Compound, Symmetry, System, Theory, Result
Ca3SiO5, P63mc, -, r2SCAN meta-GGA, electronic part of the relative permittivity at the r²SCAN level 3.01
ZrVO4, "I41/a, No. 88", (001) surface plane, r2SCAN meta-GGA, surface energy per unit area 1.05 J m⁻²
Pd2GaTe, P21/c, -, r2SCAN meta-GGA, width of the hyperbolic energy window 0.00 eV; chroma 4.5; L* colour parameter 77; CIE a* -2; colour coordinate b* 4; minimum plasma energy over polarizations 2.61 eV
LuMgAg, "P-62m, No. 189", -, r2SCAN meta-GGA, modulus of rigidity (G) 20 GPa; modulus of elasticity 54 GPa
Ba2MgS3, Pnma, -, r2SCAN+rVV10, modulus of rigidity (G) 27 GPa; modulus of elasticity 69 GPa
Al2Si2O7, "C2/c, No. 15", temperature: 300, Boltzmann equation in the hybrid HSE06, "HSE06-BTE ⟨κl⟩ at 300 K 21.69 W/(m·K); lattice contribution to the thermal conductivity at 300 K, minimized over direction (Boltzmann equation, HSE06 hybrid functional) 20.47 W/(m·K); lattice thermal conductivity anisotropy ratio κ_max/κ_min at 300 K (BTE, HSE06) 1.15; average fractional linewidth Γ/ω at T = 300 K from the HSE06 phonon BTE 0.75 %; coherence fraction κC/κL at 300 K (HSE06, BTE) 2.55 %"
ordered CuIn0.5Ga0.5Se2, "I-42m, No. 121", -, r2SCAN meta-GGA, volume per atom 23.1 Å^3/atom
Nb8Tc, I4/mmm, -, r2SCAN meta-GGA, total magnetic moment per atom 0.00 μB per atom
CdAlON, "Pmc21, No. 26", -, "AMSET without the carriers' screening of phonons (r2SCAN's bands fitted to HSE06's, with spin-orbit coupling)", "AMSET-calculated hole mobility μh at 300 K 20 cm²/Vs; maximum p-type power factor at 300 K from AMSET 4.3 μW/(cm K²); thermoelectric power from AMSET for 10¹⁹ holes/cm³ at 300 K 345 μV/K; figure of merit zT at 300 K and optimal hole doping, using an assumed value of κl 0.12; μh (AMSET, 300 K, second-best axis) 13 cm²/Vs; 1/τ_POP (holes, pure crystal, 300 K) 53.7 per ps"
Ti2GaC MAX phase, "P63/mmc, No. 194", -, "r2SCAN, quasi-harmonic to first order", "r²SCAN orientation-averaged coefficient of linear thermal expansion at 300 K 7.3 ppm/K; mean linear CTE (300–1000 K, r2SCAN) 8.34 ppm/K; thermodynamic Gruneisen parameter γth at T = 300 K from the r2SCAN meta-GGA 1.32; isochoric temperature derivative of pressure at 300 K from r2SCAN 3.23 MPa/K"
CaBe2Te3, Cc, temperature: 300, HSE06 hybrid DFT, "lattice part of the thermal conductivity parallel to c at 300 K (Boltzmann transport theory, HSE06 hybrid DFT) 2.96 W/(m·K)"
aluminum selenate, "R-3, No. 148", "temperature: 300, mass of: Se, mass: 32.1", "Boltzmann equation in r2SCAN, with Se's mass set to 32.1", "relative coherence contribution to the lattice thermal conductivity at 300 K (BTE, r2SCAN, one element's mass changed) 31.00 %; four-phonon contribution to the total scattering rate of heat-carrying phonons at 300 K with one element's mass modified (BTE, r2SCAN) 17.0 %; mean free path Λ50 at which the normalized cumulative κ_lat reaches 0.5 (r²SCAN BTE, one element's mass modified, T = 300 K) 11.4 nm; κph,a (300 K, r2SCAN BTE, modified mass for one atomic species) 2.55 W/(m·K); κL along b at 300 K (r2SCAN, phonon BTE, modified mass for one element) 2.55 W/(m·K); lattice thermal conductivity along the c axis at 300 K (BTE, r2SCAN, one element's mass modified) 2.17 W/(m·K)"